Computed values

hexagonal FeInO3 (space group No. 194), start: r²SCAN
functional: G0W0 from r2SCAN
G₀W₀(r²SCAN) bandgap: 2.40 eV
minimum direct quasiparticle gap within a single spin channel (G_0W_0, r²SCAN starting point): 2.41 eV
CBM spin splitting (G0W0, r²SCAN starting point): 0.00 eV
quasiparticle spin splitting of the VB edge in r²SCAN-based G_0W_0: 0.00 eV